Relaxed structures from a DFT study of interstitial Na near the interface of SiO2 on Si3N4

They can include metastable forms and reference structures, such as a clean host or a free molecule. Learned potentials proposed many of the starting structures, and made any amorphous part.

A periodic cell (H22N162NaO150Si194, charge -1), relaxed in HSE06:
529
Lattice="11.3 11.3 0 -11.3 11.3 0 0.0291 0.0511 25.4063" pbc="T T T"
Si 1.051 7.926 0.003
O -4.991 10.074 0.082
O 6.303 10.134 0.144
Si -4.415 8.561 0.219
Si 6.868 8.615 0.238
Si -8.072 9.661 0.274
Si 3.217 9.711 0.333
O -0.775 10.549 0.334
O 10.508 10.56 0.304
N 1.785 17.73 0.335
O -2.284 5.891 0.362
N 1.798 6.462 0.36
N -0.574 7.847 0.445
O -2.301 17.174 0.37
N -0.584 19.137 0.419
Si -1.67 2.233 0.682
Si -1.617 13.497 0.673
O 5.019 5.906 0.774
N -7.101 8.299 0.783
N 4.21 8.355 0.817
O 5.01 17.166 0.777
O -0.22 2.933 0.918
N 1.693 9.23 0.925
O -0.183 14.213 0.935
N 1.686 20.522 0.856
Si 1.151 2.012 1.034
N -7.502 11.075 1.036
Si -5.168 16.07 1.045
N 3.777 11.128 1.11
Si 1.186 13.287 1.064
Si 6.157 16.061 1.089
Si -5.772 10.843 1.229
N -2.958 14.352 1.244
N -2.992 3.077 1.304
Si 3.468 3.834 1.335
Si 5.51 10.899 1.291
Si 3.498 15.111 1.335
Si -1.282 6.596 1.423
Si -1.286 17.894 1.408
N -4.994 12.282 1.52
N 6.275 12.322 1.626
O -8.748 13.836 1.647
O 2.578 13.818 1.689
N -6.206 14.787 1.69
N 5.106 14.789 1.737
N -4.653 7.899 1.798
N 6.635 7.942 1.821
N -2.006 12.134 1.819
N 9.265 12.144 1.801
Si -0.645 11.084 1.896
Si 10.628 11.109 1.861
N -0.086 5.499 2.016
Si 1.534 6.121 1.986
Si -3.504 12.852 2.024
N -0.099 16.783 2.004
Si 1.526 17.406 1.962
Si 7.785 12.876 2.082
N 0.681 0.861 2.174
N 0.698 12.154 2.221
N 2.73 4.978 2.344
Si -6.249 8.346 2.337
N 2.719 16.241 2.335
N -4.17 5.253 2.44
Si 5.049 8.407 2.38
N -4.192 16.538 2.426
Si 1.335 9.137 2.63
Si -5.786 13.369 2.608
Si 1.312 20.464 2.557
N -6.064 9.984 2.74
Si 5.532 13.434 2.74
Si -3.216 15.147 2.737
Si -3.245 3.868 2.82
N 5.221 10.044 2.805
Si -7.524 10.922 2.824
N -0.306 21.052 2.829
N -2.134 7.092 2.91
N -0.29 9.728 2.871
Si 3.766 11.001 2.91
Si -3.9 18.212 2.947
N -2.153 18.382 2.892
H -1.021 20.343 2.941
Si -3.884 6.894 2.958
H -1.013 9.027 2.988
N 1.545 7.484 3.145
N 1.468 18.815 3.06
N -4.236 13.816 3.34
N 7.093 13.818 3.422
Si -0.3 4.606 3.476
H 3.485 7.121 3.512
N -8.896 10.131 3.495
N 2.401 10.157 3.545
N -6.953 12.442 3.497
Si -0.319 15.907 3.467
H 3.637 18.138 3.455
N 4.319 12.548 3.649
N 0.897 3.409 3.721
N -6.882 7.441 3.66
N 4.415 7.472 3.683
N 0.871 14.707 3.738
N -1.818 15.139 3.736
Si 0.708 1.683 3.783
N -1.798 3.842 3.756
Si 2.425 4.223 3.846
Si 0.71 12.973 3.835
Si 2.377 15.521 3.849
H -1.552 1.907 4.114
H -1.566 13.171 4.09
Na -5.524 15.729 4.31
N -0.834 1.264 4.408
N -0.841 12.565 4.437
Si -1.66 18.003 4.538
Si -1.617 6.724 4.56
N -4.469 7.359 4.567
N 6.801 7.358 4.563
N -7.638 14.751 4.648
N -0.151 17.289 4.641
N -0.123 5.976 4.654
N 2.402 16.951 4.722
Si 1.343 18.212 4.715
Si 1.405 6.803 4.811
N -9.324 12.423 4.803
N 2.425 5.504 4.904
N 1.963 12.427 4.901
Si -7.746 13.109 4.9
N 3.427 14.814 4.994
N -2.829 5.564 5.145
Si -6.053 7.192 5.146
Si -9.384 10.713 5.085
Si 1.881 10.703 5.125
Si 3.524 13.151 5.114
N -2.902 16.84 5.109
Si 5.211 7.234 5.185
H -3.843 13.639 5.222
H 7.423 13.78 5.213
Si -2.243 4.025 5.479
Si -2.292 15.303 5.463
N 0.306 10.423 5.684
N 0.341 21.726 5.656
N -2.037 7.811 5.845
Si -1.044 11.622 5.796
Si 10.291 11.617 5.765
N -2.052 19.077 5.833
Si -3.506 6.863 5.923
Si -3.533 18.157 5.923
N 4.895 5.685 5.996
N -3.249 13.99 5.972
N 8.068 14.027 5.97
Si 3.306 16.287 5.955
N 4.867 16.956 6.005
Si 3.402 4.732 6.152
N 1.862 7.672 6.248
N -8.204 10.181 6.246
N 1.867 19.01 6.182
N 3.05 10.133 6.27
N -2.418 10.722 6.297
N 8.923 10.686 6.258
H -0.35 4.904 6.369
H 5.535 10.674 6.432
H -0.478 16.311 6.357
N -6.236 8.273 6.52
H -5.748 10.667 6.517
N -7.127 12.852 6.485
N 5.048 8.292 6.575
N -1.146 15.609 6.646
N -1.069 4.252 6.654
N 4.169 12.831 6.689
Si 3.333 8.51 6.839
Si -7.935 8.555 6.774
Si -2.032 9.124 6.904
Si -2.011 20.392 6.886
Si 4.262 11.127 6.986
Si -7.01 11.219 7.007
N -0.573 0.865 7.298
N -0.568 12.178 7.314
N -4.307 6.567 7.387
Si 0.34 10.657 7.392
N 2.282 16.485 7.362
Si -5.502 16.603 7.442
Si 5.788 16.581 7.425
N -4.292 17.889 7.407
Si 0.355 21.952 7.364
N 2.23 5.175 7.488
Si -6.962 14.315 7.474
Si -3.886 13.803 7.591
Si 7.472 13.803 7.558
N -5.241 14.881 7.612
N 6.06 14.853 7.648
N -3.625 9.179 7.735
N 7.686 9.18 7.724
Si 7.978 10.911 7.736
Si 1.838 18.114 7.722
Si 1.822 6.776 7.801
Si -4.986 8.153 7.837
Si -3.387 10.93 7.792
Si 6.321 8.154 7.866
N 6.788 12.183 7.911
N -0.543 20.592 7.931
N -0.555 9.304 7.961
N -4.548 12.229 7.995
N -9.687 11.513 8.138
N 1.624 11.529 8.144
Si 4.675 13.856 8.085
Si -1.061 15.109 8.244
N 0.617 3.14 8.33
Si -1.007 3.783 8.262
N 0.58 14.482 8.261
N 3.168 19.017 8.3
Si 0.516 1.485 8.432
N 3.159 7.704 8.369
Si 0.528 12.818 8.411
N -2.372 2.73 8.51
N -2.384 14.04 8.511
Si 1.954 15.382 8.623
Si 2.016 4.018 8.724
N 4.205 10.858 8.711
N -7.117 11.048 8.736
N 4.89 16.855 8.835
N 4.921 5.567 8.863
N -7.94 14.3 8.926
N 3.261 14.402 8.871
N 0.597 18.274 8.923
N 0.579 6.986 8.997
N -2.406 11.177 9.178
N 8.856 11.174 9.182
Si 5.657 11.684 9.236
Si 0.224 8.632 9.318
Si 0.253 19.931 9.287
N -5.699 8.159 9.44
Si 2.581 10.991 9.439
Si -5.689 11.847 9.407
Si 4.29 18.334 9.422
Si 4.295 7.017 9.471
N 5.615 8.159 9.475
Si -8.726 11.051 9.461
N -1.062 4.857 9.593
Si -1.899 12.775 9.576
Si 9.386 12.771 9.587
H -6.112 16.203 9.577
N -1.084 16.199 9.568
H 5.256 16.297 9.596
N 5.089 13.174 9.704
N 1.678 9.58 9.876
N 1.693 20.881 9.862
N -0.255 1.244 9.973
N -0.211 12.597 9.968
H -1.955 4.94 10.053
H -1.916 16.142 10.136
N 1.699 4.812 10.233
Si 0.256 5.745 10.222
N -4.793 10.613 10.219
N 1.706 16.149 10.153
Si 0.248 17.067 10.184
N 6.454 10.663 10.303
N -6.085 13.033 10.434
Si 3.558 13.614 10.408
Si -7.625 13.571 10.511
Si -3.253 11.183 10.66
Si 8.04 11.189 10.675
N -8.964 12.345 10.686
N 2.404 12.317 10.669
Si -5.423 9.163 10.812
Si 5.86 9.152 10.85
N -0.407 8.725 10.911
N -0.397 19.994 10.872
H -2.498 7.067 11.021
N -2.852 12.88 10.972
N 8.414 12.887 10.979
N 3.855 17.812 11.016
H -2.506 18.356 11.032
N 3.845 6.5 11.059
Si 2.924 16.343 11.338
Si 0.647 0.884 11.363
Si 2.901 5.027 11.42
Si 0.643 12.183 11.37
Si 1.166 9.242 11.474
Si 1.167 20.538 11.454
N 3.665 14.795 11.701
Si -1.331 7.564 11.765
N -7.696 14.807 11.794
N -0.13 17.571 11.823
Si -1.327 18.855 11.751
N -0.141 6.281 11.85
O -4.267 8.744 11.92
O 7.047 8.761 11.923
N -6.827 9.191 11.888
N 4.469 9.182 11.924
N -2.598 10.762 12.225
N 8.704 10.773 12.228
Si 3.752 7.649 12.329
Si -7.535 7.664 12.294
N -10.389 10.686 12.278
N 0.951 10.708 12.281
N 2.029 8.055 12.421
N 2.037 19.337 12.391
Si -2.229 12.474 12.48
Si 9.078 12.488 12.484
N -0.525 1.62 12.594
N -0.522 12.908 12.592
O 2.221 5.48 12.84
O 2.231 16.736 12.766
O 5.601 16.051 12.926
Si 1.154 17.938 12.916
Si 1.13 6.661 12.951
Si -3.873 9.948 12.983
Si 7.441 9.954 12.996
N -5.211 11.075 13.028
N 6.088 11.073 13.037
O -5.689 16.046 12.952
Si 4.523 14.849 13.243
N -1.695 8.181 13.318
Si -6.691 10.263 13.284
Si 4.614 10.251 13.319
Si -6.779 14.847 13.274
N -1.686 19.481 13.306
H -1.162 9.026 13.493
O -8.048 11.122 13.503
O 3.27 11.136 13.529
H -1.124 20.304 13.497
O 5.404 13.555 13.588
N -6.644 7.069 13.734
O -3.262 12.95 13.663
O 8.036 12.954 13.669
O -5.902 13.57 13.682
N 4.661 7.071 13.762
Si -9.609 10.761 13.78
Si 1.705 10.771 13.8
Si -5.295 5.979 13.899
O -3.843 6.756 13.889
Si -4.796 12.461 13.944
Si -5.288 17.276 13.912
O -3.842 18.07 13.885
Si 6.508 12.46 13.951
Si 0.113 1.904 14.128
Si 0.106 13.2 14.127
O 1.172 3.111 14.214
O 1.168 14.407 14.199
O 0.803 6.934 14.529
Si -2.894 7.955 14.51
O 0.831 18.198 14.497
Si -2.883 19.255 14.505
O 3.595 3.772 14.649
N -3.735 9.447 14.636
N 7.579 9.457 14.645
O -10.366 11.894 14.613
O 0.933 11.899 14.623
O 3.589 15.045 14.603
O 1.509 9.467 14.703
O 1.493 20.749 14.676
N -6.455 9.562 14.877
N 4.856 9.561 14.905
O -1.049 2.163 15.203
Si -6.787 7.938 15.221
Si 4.519 7.933 15.248
O -1.054 13.465 15.199
O -5.113 5.177 15.31
O -5.087 16.49 15.328
Si 2.242 3.312 15.426
Si 2.238 14.603 15.411
Si 1.525 19.338 15.436
Si 1.525 8.055 15.463
O -4.889 11.835 15.461
O 6.397 11.847 15.467
Si -5.016 10.203 15.605
Si 6.297 10.207 15.621
O 3.044 7.655 15.825
O 3.044 18.946 15.805
O -2.184 19.065 15.949
O -2.194 7.768 15.955
O 2.423 13.193 16.246
O -5.687 7.408 16.321
O -8.882 13.193 16.255
O 5.619 7.415 16.351
O 1.52 4.378 16.473
O 1.527 15.675 16.455
Si -4.981 5.984 16.698
Si -4.97 17.29 16.716
Si -1.052 1.985 16.797
O -0.817 5.792 16.836
Si -1.058 13.289 16.793
O -0.801 17.099 16.831
O 0.828 8.254 16.9
O 0.822 19.544 16.87
Si -2.013 6.799 17.227
O -5.145 9.968 17.223
O 6.186 9.976 17.236
O -2.539 12.835 17.174
O 8.764 12.826 17.171
Si -2.002 18.1 17.226
O 0.093 0.965 17.276
O -3.493 6.118 17.331
O 0.094 12.275 17.273
O -3.48 17.423 17.345
Si 0.197 4.668 17.401
Si -9.601 12.201 17.368
Si 1.698 12.208 17.366
Si 0.205 15.967 17.39
O -0.727 3.363 17.536
O -9.325 10.577 17.484
O 1.972 10.587 17.494
O -0.729 14.671 17.522
O -5.819 16.429 17.747
O 5.475 16.423 17.733
Si 1.226 9.265 18.11
Si 1.226 20.55 18.085
O -6.603 14.09 18.375
O 4.704 14.079 18.363
O -1.643 7.519 18.648
Si -5.456 10.761 18.603
Si 5.854 10.767 18.612
Si -3.321 13.078 18.553
Si 7.988 13.082 18.55
O -4.014 14.542 18.595
O 7.295 14.546 18.576
O -1.635 18.818 18.647
O 4.395 11.452 18.749
O -4.454 11.989 18.716
O 6.846 12.003 18.729
O -9.024 12.863 18.734
O 2.282 12.873 18.726
Si -5.486 15.208 18.729
Si 5.818 15.202 18.714
O -0.194 20.998 18.734
O -0.199 9.705 18.75
O -6.907 11.458 18.76
O 0.575 5.098 18.899
O 0.589 16.374 18.891
Si -7.459 12.938 19.126
Si 3.847 12.933 19.118
O 2.104 8.418 19.21
O 2.097 19.681 19.174
Si -1.318 8.842 19.542
Si -1.313 20.145 19.534
O -2.252 12.79 19.723
O 9.059 12.793 19.717
O -2.732 9.576 19.776
O 8.572 9.579 19.774
O -5.258 9.823 19.919
O 6.047 9.831 19.928
O 3.847 6.577 20.214
O -5.552 15.923 20.171
O 5.748 15.902 20.16
O 3.837 17.838 20.192
Si 0.74 4.971 20.493
Si 2.511 7.476 20.484
Si 0.744 16.243 20.487
Si 2.505 18.744 20.451
O 1.846 3.812 20.716
O -7.367 13.411 20.668
O 3.941 13.393 20.662
O 1.848 15.085 20.714
O 1.323 6.438 20.919
Si -3.931 9.824 20.85
Si 7.38 9.835 20.854
O 1.317 17.713 20.907
O -0.693 20.03 21.042
Si 4.847 5.613 21.072
O -0.698 8.73 21.052
Si 4.842 16.888 21.061
Si -2.335 12.268 21.248
Si 8.977 12.279 21.246
O -0.641 4.545 21.286
O -0.633 15.81 21.284
Si 3.141 3.244 21.497
O -3.637 11.303 21.502
O 7.674 11.314 21.5
Si 3.142 14.517 21.497
O -1.065 11.341 21.614
O 10.242 11.345 21.615
O 2.876 8.446 21.742
O 2.871 19.723 21.698
O 4 15.817 21.946
O 3.998 4.545 21.95
O -5.498 6.505 21.953
O 5.806 6.523 21.976
O -4.029 8.68 21.995
O 7.278 8.698 22.005
O -2.332 13.681 22.048
O 8.972 13.695 22.037
Si -0.463 9.937 22.138
Si -0.464 21.235 22.132
O 1.113 10.247 22.372
O 1.114 21.529 22.367
Si -1.247 3.542 22.451
Si -1.243 14.82 22.456
O 2.669 13.727 22.8
O -8.625 13.766 22.807
Si -4.477 7.362 22.852
Si 6.82 7.392 22.871
Si 2.179 20.46 22.945
O 0.001 2.674 22.971
Si 2.182 9.198 22.982
O -0.006 13.947 23
O -3.198 6.447 23.259
O -3.202 17.771 23.279
O -1.166 9.442 23.501
O -1.175 20.727 23.486
Si 1.415 2.936 23.666
O -1.949 4.311 23.694
O 1.454 4.613 23.749
Si 1.42 14.198 23.677
O -1.95 15.614 23.684
O 1.46 15.875 23.742
O 1.27 8.147 23.818
O 1.268 19.401 23.776
O 3.67 6.542 24.014
O -8.074 9.764 24.033
O 3.679 17.789 23.998
O 3.204 9.823 24.088
Si -2.952 5.342 24.436
N -5.174 7.72 24.373
N 6.115 7.775 24.386
Si -2.952 16.643 24.426
Si 2.534 5.501 24.591
Si 2.541 16.759 24.581
H -1.702 13.06 24.709
H 9.523 13.115 24.712
O 1.502 1.873 24.883
O 1.528 13.147 24.908
O -4.354 4.733 25.022
O -4.362 16.03 24.999
Si -6.58 7.102 25.114
Si 4.709 7.157 25.132
Si -1.329 9.238 25.09
Si -1.34 20.542 25.078
O 3.353 4.24 25.191
O 3.351 15.494 25.191
O -2.846 8.849 25.341
O 8.441 8.869 25.352
Si 1.072 19.25 25.369
